Within r²SCAN, W₃PaCs₂O₁₂ in R3̄m is found to have an electron occupation of the 5p subshell per cesium atom of 6.0, a centre of gravity of the occupied Cs 5p states with respect to the Fermi energy of -9.45 eV, an electron occupation of the 6d subshell per protactinium atom of 1.6, a centre of gravity of the occupied Pa 6d states with respect to the Fermi energy of -5.87 eV, an electron occupation of the 5f subshell per protactinium atom of 1.5 and a centre of gravity of the occupied Pa 5f states with respect to the Fermi energy of -4.31 eV.

Within r²SCAN, MgGaIO6 in P-31c is found to have an electron occupation of the 2p subshell per oxygen atom of 5.0 and an occupied O 2p band center relative to the valence band maximum of -2.38 eV.

Within r2SCAN+U, MoLaO₄ in C2/c is found to have an electron occupation of the 2p subshell per oxygen atom of 4.8 and an occupied O 2p band center relative to the valence band maximum of -3.85 eV.

Within r2SCAN+U, Co₂CuRb₄O₇ in P1̄ is found to have an electron occupation of the 2p subshell per oxygen atom of 5.1 and an occupied O 2p band center relative to the valence band maximum of -2.16 eV.